Computed values

[r2SCAN] amorphous multicomponent oxide with In, Ga and Zn cations in a mole ratio of 2:1:2, O atom (bonded to 2 In and 2 Zn; 3.22 Å from the defect) (the lower in coupling of 2 such) at an O vacancy holding two H (charge 0; as two H on metals; the missing O was bonded to 2 In and 1 Zn; nearest metals Zn at 2.0 Å, In at 2.1 Å, Zn at 2.9 Å, In at 3.1 Å and Zn at 3.4 Å) (remark: such values missed their lab check; a learned potential made the glass; includes a lasting rearrangement of the glass): quadrupole coupling C_Q of ¹⁷O = 3.20 MHz, field-gradient asymmetry η = 0.03